Computed values

Zn3Hg2S2Te3 (Cm), neutral V_S (next to 4 Hg), 30-site supercell | PBEsol | mean outward shift of the defect site's first shell of neighbours: -0.187 Å | largest shift of a host atom: 1.869 Å
Co3Ti3Ge2Si (P3), neutral Co_Ge (next to 3 Co and 6 Ti), 27-site supercell | r2SCAN+rVV10 (remark: doubtful: the average over energy may be far from the value at the Fermi level itself, and can even change the other way) | density of states within about 0.4 eV of the Fermi level: 0.710 states/eV per atom
PbHfO3 (P4mm) | PBE | lattice constant a: 4.146 Å | lattice constant c: 4.221 Å | density: 9.924 g/cm³ | mean distance to the nearest neighbour: 2.155 Å | mean distance from Hf to its nearest neighbour: 1.998 Å
FeB-type hafnium monosilicide, (001)-oriented surface, t_film = 7.8 Å | WC (remark: doubtful: it includes the strain energy of another functional's geometry) | surface energy: 2.59 J/m²